Calculated properties

Compound & Case & Theory & Remark & Most negative segregation energy from an interstitial site in bulk TaN (negative if segregation is favoured) [eV] \\
\hline
(10$\bar{1}$2) twin boundary of WC-structure TaN doped with H on an interstitial site & one solute per 0.69 nm² of boundary area & RPBE & not checked against measurements & -1.22 \\